Computed values

When NbFeF₆ (P1̄) is calculated with r2SCAN+U, the calculated volume deformation potential of the minimum direct band gap is -0.20 eV, the d(log moment)/d(log volume) is 0.01 and the hydrostatic bulk modulus is 10.7 GPa.
We ran r2SCAN+rVV10 on the 119Sn Mössbauer effect in SnPbTlBr₅ (C2/c) and found that its δIS (Sn, rel. to CaSnO₃ or SnO₂) is 3.89 mm/s, its QS(Sn) is 0.63 mm/s, its tin electric field gradient (Vzz) is -7.42 ×10²¹ V/m² and its tin electric field gradient (EFG) asymmetry parameter is 0.44.
We ran r2SCAN+rVV10 on Ti₃InSe₆ (R3̄) and found that its real part of the relative permittivity at 633 nm is 2.7 and its imaginary part of the relative permittivity at 633 nm is 6.3.
When Rh₅ScY₄ (P4/mmm) is calculated with DFT (r2SCAN), the scandium electric field gradient (Vzz) is 0.47 ×10²¹ V/m², the scandium electric field gradient (EFG) asymmetry parameter is 0.00, the magnitude of the Sc quadrupole coupling constant is 2.49 MHz and the max. NQR freq. (Sc) is 0.534 MHz.
When TlPbTiBr6 (P1) is calculated with r2SCAN+U+rVV10, the ⟨q_Bader⟩(Tl) is 0.72 e, the ⟨q_Bader⟩(Pb) is 1.21 e, the ⟨q_Bader⟩(Ti) is 1.80 e and the ⟨q_Bader⟩(Br) is -0.62 e.
We ran DFT (r2SCAN) on InAuTb (P6̄2m) and found that its per-atom electron population of the occupied In(5p) states is 2.4 and its occupied In 5p band center relative to the Fermi level is -2.78 eV.
When Na₂SiAs₂ (Ibam) is calculated with DFT (r2SCAN), the B0 is 30 GPa.
We ran DFT (r2SCAN) on Sc₃SeS₃ (I4₁32) and found that its per-atom electron population of the occupied Sc(3d) states is 1.7, its per-atom electron population of the occupied Se(4p) states is 4.8, its occupied Se 4p band center relative to the Fermi level is -4.99 eV, its per-atom electron population of the occupied S(3p) states is 4.8 and its occupied S 3p band center relative to the Fermi level is -4.29 eV.
When NbPd9Zn2 (P4/mmm) is calculated with DFT (r2SCAN), the mean atoms-in-molecules (AIM) basin volume for Nb is 12.4 Å³, the mean atoms-in-molecules (AIM) basin volume for Pd is 15.8 Å³ and the mean atoms-in-molecules (AIM) basin volume for Zn is 11.5 Å³.
We ran DFT (r2SCAN) on ZrAu4 (Pnma) and found that its plasma energy ħω_p is 3.53 eV, its root mean square (RMS) electron velocity on the Fermi surface is 4.89 ×10⁵ m/s, its product of resistivity and mean free path is 21.5 ×10⁻¹⁶ Ω m², its minimum plasma frequency is 3.09 eV, its ħω_p (max) is 4.21 eV and its ρ × λ (best axis) is 16.4 ×10⁻¹⁶ Ω m².
When WTi (P4/nmm) is calculated with DFT (r2SCAN), the real part of the relative permittivity at 633 nm is 2.8 and the imaginary part of the relative permittivity at 633 nm is 26.
When MoGaMgO₄ (Imma) is calculated with r2SCAN+U, the calculated lowest direct bandgap is 3.06 eV.
When CrGeIrO₆ (P4₂nm) is calculated with r2SCAN+U, the per-atom electron population of the occupied Cr(3d) states is 4.0, the occupied Cr 3d band centre relative to the VBM is -2.66 eV, the per-atom electron population of the occupied Ge(4s) states is 0.6, the occupied Ge 4s band centre relative to the VBM is -8.61 eV, the per-atom electron population of the occupied Ge(4p) states is 0.9 and the occupied Ge 4p band centre relative to the VBM is -6.02 eV.
We ran DFT (r2SCAN) on Sn₂Au₂Mg₂Ba (R3̄m) and found that its density of states at the Fermi energy is 0.26 per eV per atom.
We ran DFT (r2SCAN) on IrCs₄O₆ (R3̄c) and found that its volume is 22.2 Å^3/atom.
We ran DFT (r2SCAN) on Al₄CuBa₂Si₃ (P4̄m2) and found that its mean atoms-in-molecules (AIM) basin volume for Ba is 25.2 Å³, its mean atoms-in-molecules (AIM) basin volume for Cu is 22.0 Å³, its mean atoms-in-molecules (AIM) basin volume for Al is 11.6 Å³ and its mean atoms-in-molecules (AIM) basin volume for Si is 31.4 Å³.